DFT results

Q: What does PBEsol give for Cr5AlC4 in P6_3/mmc?
A: The maximum on-site magnetic moment is 1.09 μB, the magnetization is 0.24 T and the abs((N_↑ − N_↓)/(N_↑ + N_↓)) at EF is 26 %.

Q: What does r2SCAN+U+rVV10 give for Ni3SnO5 in P-1?
A: The formation energy from the elements is -1.4 eV per atom.

Task: estimate the r2SCAN result for L12 VPt3.
Answer: occupied Pt d-band center -3.89 eV

Q: What does r2SCAN give for MgFeGa in Pbcm?
A: The D_calc is 5.42 g/cm³, the atomisation energy per atom is 3.20 eV per atom and the electronic DOS g(EF) is 0.40 per eV per atom.

Q: What does r2SCAN+U give for KCoO2 in I-42d?
A: The maximum on-site magnetic moment is 2.74 μB, the magnetization is 0.00 T and the ferromagnetic stabilization energy relative to the lowest competing magnetic order is -275 meV per magnetic atom.

Q: What does r2SCAN give for Ca3HfO5 in Pbca?
A: The D_calc is 5.19 g/cm³, the E_compound − E_competing phases is 38 meV per atom and the atomisation energy per atom is 6.40 eV per atom.

Task: estimate the r2SCAN result for Sr2YBiSe5 in P-1.
Answer: calculated minimum vertical gap between the valence and conduction bands 2.75 eV

Task: estimate the r2SCAN+U result for BaCr2RuO6 in C2/m.
Answer: formation energy from the elements -2.2 eV per atom

Task: estimate the r2SCAN+rVV10 result for AlZrMoS5 in Imm2.
Answer: formation energy from the elements -1.3 eV per atom

Task: estimate the r2SCAN+DMFT on the frontier bands at 600 K, paramagnetic result for CrTi2O6 in P42/mnm (bands: r2scan, kelvin: 600).
Answer: frontier-band DMFT long-time local moment 2 μB

Q: What does r2SCAN give for ZrGe in Pnma?
A: The formation energy from the elements is -0.9 eV per atom.

Task: estimate the r2SCAN result for a (131)-oriented surface of Li2YMn2Zr2N6H in Cm.
Answer: surface energy 1.1 J m⁻²

Task: estimate the r2SCAN+U+rVV10 result for Na2CoP2O7 in P-421m.
Answer: G 19 GPa and elastic modulus (E) 52 GPa

Q: What does r2SCAN give for α-AlF3 in R-3c?
A: The magnetic moment is 0.0 Bohr magnetons per atom.

Task: estimate the r2SCAN result for LiAl5S8 in F-43m.
Answer: formation energy from the elements -1.3 eV per atom

Task: estimate the r2SCAN result for a (110)-oriented surface of MnFe2Al2 in I4mm.
Answer: vacuum work function 4.7 eV